Calculated properties

At the PET-MAD-S 1.6 (machine-learned potential) level, Pb4SSeTe2 [R-3m, no. 166] shows a ΔE_f of -0.59 eV per atom.

According to r²SCAN, dimolybdenum carbide [P-3m1, no. 164] has a ΔE_f of -0.11 eV per atom. In experiments on Mo2C (phase not stated), the formation enthalpy is -11 kcal/mol (298 K, combustion calorimetry).